MoSeTe, atomically thin sheet, in-plane ε_xx = ε_yy = -2.4% / DFT-PBEsol (remark: without LO-TO splitting) / top optical phonon 332 cm-1
IMgScSe2 in No. 10, in the unit cell of MgAlSe2I / DFT-PBE / computed smallest direct gap 0.977 eV
ZrWN2 in P-6m2, at 4 GPa / LDA+SOC / density of states within about 0.2 eV of the Fermi level 0.213 states/eV per atom / mean Fermi velocity 2.804 10⁵ m/s
HfO8Sn3 in No. 65, -1.5% biaxial strain parallel to (001) / SevenNet-0 (machine-learned potential) / volume 12.4 Å³/atom
InSbSeTe2 in No. 160 / PBE+D3(BJ) / energy of formation -0.25 eV/atom
KLaSe6Zr2 in No. 123 / DFT-r2SCAN (remark: doubtful: the gap is so narrow that the bands may be inverted) / hole mass (harmonic mean over directions) 0.605 m_e
Ho2Mn3Si in No. 63 / DFT-PBE / volume 16.7 Å³/atom
Al4HgMn2Ni in No. 47 / WC / density of states within about 0.2 eV of the Fermi level 0.490 states/eV per atom / spin polarisation near the Fermi level -5.53 % / largest spin moment on one atom 2.454 μB